{"compound": "HgZnTe2", "space_group": "P3m1", "method": "DFT-r2SCAN", "unit cell dimension a [angstrom]": 4.469, "cell parameter along the c axis [angstrom]": 14.80}
{"compound": "LiAlO2", "space_group": "I41/amd", "system": "(110) surface, 6.9 Å film", "method": "GW (G₀W₀@r2SCAN)", "remark": "doubtful", "computed smallest direct gap [eV]": 6.573}
{"compound": "Ca3Ru4Ge4", "space_group": "I-43m", "method": "DFT-HSE06", "N(E) within ~0.4 eV of EF [states/eV per atom]": 0.363}
{"compound": "ScIrCoIn", "space_group": "F-43m", "system": "(110) surface, 4.4 Å film", "method": "PBEsol+DMFT", "largest long-lived d-shell local moment in the paramagnetic state [μ_B]": 0.852, "max. d-shell μ_inst [μ_B]": 1.569, "quasiparticle mass enhancement factor m*/mb": 2.167}